DFT results

revM11 predicts that rhombohedral CoPtF6 (R-3, no. 148) has a net magnetization of 0.38 μB/atom.

r²SCAN+rVV10 predicts that Au2Ag3 (R-3m) has a density of states within about 0.2 eV of the Fermi energy of 0.252 states/eV per atom.

PET-OMat-S (machine-learned potential) predicts that orthorhombic La2Ni8SiGe (Immm, no. 71) has a volume per atom of 14.6 Å3/atom.

r2SCAN gives monoclinic Cu2ZnSnSe3Te (Cm, no. 8) ((001) plane strained biaxially by -1.2%) a volume per atom of 24.2 Å3/atom.

OFR2 gives tetragonal TiPtCu2 (P4/mmm, no. 123) (cell parameters taken from HfPtCu2) a net magnetization of 0.27 μB/atom.

PBEsol gives monoclinic Pb4ZnCuO6 (C2/m, no. 12) (cell parameters taken from Ba4ZnCuO6) a density of states within about 0.4 eV of the Fermi energy of 0.163 states/eV per atom, a spin polarisation near the Fermi level of 11.74 % and a maximum spin magnetic moment on a single atom of 0.453 Bohr magnetons.

PBEsol gives Ga3AlAs3N (Pmm2) (on the lattice of Ga3AlP3N) a calculated E_gap of 0.00 eV.

r2SCAN gives SrTiSi2O7 (Cmcm) (+1.5% uniaxial strain along [001]) a calculated E_gap of 4.23 eV.

PBEsol predicts that CaLa2Zn (P4/mmm) has an elastic Debye temperature θD of 188.1 K.

HSE06 gives SbRh3 (Pm-3m) (on the lattice of VRh3) a density of states within about 0.2 eV of the Fermi energy of 0.251 states/eV per atom and a mean magnitude of the group velocity on the Fermi surface of 5.379 10⁵ m/s.

PET-OMAD-S (machine-learned potential) predicts that rhombohedral AuCNS (R3m, no. 160) has a ΔHf of 0.46 eV/atom.

r²SCAN+SOC predicts that cubic MgZrIrCo (F-43m, no. 216) has a calculated E_gap of 0.00 eV.